DFT (PBE) predicts that the (001) surface of ZrTiO4 (space group P21) (5.1 Å film) has an electron affinity of 1.88 eV.